Computed values

crystal	symmetry	theory	compression modulus [GPa]
Co2Ni5Al7	P2/m	MACE-MPA-0 (machine-learned potential)	175